1. wurtzite zinc monoxide (space group #186), vacancy-Si pair (VZn–SiZn), charge +1, spin 1/2, about C1 symmetry, nucleus: Si with 4 O at 1.62 to 1.67 Å, part of the defect, 5.28 Å from the atom with the most spin: HSE integrated spin magnetization in the atom's Voronoi volume 0.000 electrons